ωB97X-D3(BJ) predicts that gaseous CrO2(OEt)2⁻ (doublet, anion of: diethoxodioxochromium) has a shortest central atom–ligand distance d(Cr–O) of 1.589 angstrom, a longest Cr–O distance from the central atom to a ligand of 1.833 angstrom, a minimum bond angle θ(O–Cr–O) of 97 ° and a widest O–Cr–O angle of 117 °.